Simulation summary

Formula; Symmetry; System; Method; Remark; Result
orthorhombic Mg3Ba2O5; Immm; -; PBEsol; -; "hole mass (harmonic mean over directions) 0.825 m_e; shear modulus (Hill average) 59.07 GPa; Young's modulus (Hill average) 149.3 GPa; highest zone-centre vibration of the computed cell 542.3 cm⁻¹; Poisson's ratio (Hill average) 0.264; longitudinal speed of sound in a polycrystal 6.045 km/s"
tetragonal Al2GaN3; P4/nmm; at p = 10 GPa; PET-OMAD-S (machine-learned potential); -; "mean lattice thermal conductivity at 300 K 29.21 W/(m K); lattice thermal conductivity across the c axis at 300 K 31.95 W/(m K); lattice thermal conductivity along the c axis at 300 K 23.72 W/(m K); mean lattice thermal conductivity at 300 K with a single isotope of each element 29.42 W/(m K)"
tetragonal TaRb2FrO4; I-42m; -; r2SCAN; -; computed band gap 3.93 eV
orthorhombic Cl3F; Cmc21; at p = 4 GPa; DSH; -; computed smallest direct gap 5.848 eV
tetragonal Lu2SrS2H4; I4/mmm; -; PBEsol+D3(BJ)+SOC; -; formation energy -1.28 eV per atom
monoclinic ordered ZnGa0.5Al0.5; C2/m; at p = 16 GPa; HISS; without LO-TO splitting; highest zone-center phonon 328 cm⁻¹
tetragonal ordered Hf1.5Zr0.5Sn; P-4m2; -; PET-OMat-S (machine-learned potential); -; lowest optical phonon at the zone centre (negative if imaginary) 54.86 cm⁻¹
tetragonal Ni2SrSi2; I4/mmm; ε_biax = -1.2% in the (001) plane; PBEsol; -; lowest optical phonon at the zone centre (negative if imaginary) 132.1 cm⁻¹
tetragonal Cu3MgPd2; P4/mmm; -; PET-OMAD-S (machine-learned potential); doubtful: the cell is unstable against strain in DFT; "elastic constant C11 114.0 GPa; elastic constant C12 140.3 GPa; elastic constant C13 112.2 GPa; elastic constant C33 156.4 GPa; elastic constant C44 82.76 GPa"
tetragonal TiSi2C3; I-4m2; -; MVS; -; hole mass (harmonic mean over directions) 0.720 m_e
cubic RhAgRbKF6; F-43m; -; PET-MAD-S 1.6 (machine-learned potential); -; bulk modulus 56 GPa
RbKAuAs; P21/m; -2.25% biaxial strain in the (010) plane, other dimensions held; PBEsol; doubtful; "mean electronic relative permittivity 7.363; long-wavelength refractive index (mean over directions) 2.713"
ZrTi3Cu4; P4mm; -; PBEsol; -; "elastic constant C33 197.8 GPa; elastic constant C44 84.26 GPa; Poisson's ratio (Hill average) 0.307; longitudinal speed of sound in a polycrystal 5.670 km/s; transverse speed of sound in a polycrystal 2.993 km/s; elastic Debye temperature 407.5 K"
tetragonal InCu5Ge; P4/mmm; -; LDA; doubtful: it includes the strain energy of another functional's geometry; formation energy 0.08 eV per atom
monoclinic ThNa2K2S4; C2/m; -; PBEsol; doubtful; electron effective mass 1.06 electron masses
LiSrSb; P63/mmc; -; SevenNet-l3i5+D3(BJ) (machine-learned potential); -; formation energy -0.97 eV per atom